When a neutral Cu interstitial in TiSiO4 (P63mc) (36-atom cell, from the pure elements) is calculated with HSE06 (remark: doubtful: it includes the strain energy of another functional's geometry), the formation energy is 3.14 eV.
We ran r2SCAN+SOC on Nb_{Ti} (q = 0) (site 2 of 2) in Zr2Ti2NbN5 (zirconium titanium niobium nitride) (R3m) (40-atom supercell, elemental reference states) (remark: doubtful: the cells may differ in a second way, such as a distortion that only some of them made, so their differences needn't come from the stated change) and found that its formation energy is 1.29 eV.
We ran HSE06 on Hf_{Ti} (q = 0) (next to 4 C and 2 N) in TiHfCN (Pmm2) (32-atom supercell, elemental reference states) (remark: doubtful: it includes the strain energy of another functional's geometry) and found that its formation energy is -0.23 eV.
We ran PET-OMat-S (machine-learned potential) on a neutral H interstitial in KBaCoH6 (F-43m) (36-atom cell, from the pure elements) and found that its formation energy is 0.81 eV.
When V_{O} (q = 0) (site 3 of 8) in ZrTi2GeO8 (Cm) (36-atom supercell, elemental reference states) is calculated with WC (remark: doubtful: it includes the strain energy of another functional's geometry), the formation energy is 4.89 eV.
We ran r2SCAN on a neutral Si vacancy (site 6 of 8) in Si8Ge3Sn5 (P1) (32-atom cell, from the pure elements) (remark: doubtful: a label or description may not fit the structure that was computed) and found that its formation energy is 1.76 eV.
When Te_{In} (q = 0) (site 2 of 2) in In3Ga2Te5 (indium gallium telluride) (C2/m) (30-atom supercell, elemental reference states) is calculated with HSE06 (remark: doubtful: it includes the strain energy of another functional's geometry), the formation energy is 1.19 eV.
When Sn_{S} (q = 0) in Pb3SnSSe3 (Amm2) (32-atom supercell, elemental reference states) is calculated with LAK (remark: doubtful: it includes the strain energy of another functional's geometry), the formation energy is 3.28 eV.